compound & symmetry & method & theoretical smallest direct gap [eV] \\
\hline
Pb4ZnS4Se & R3m & r2SCAN+rVV10 & 0.755 \\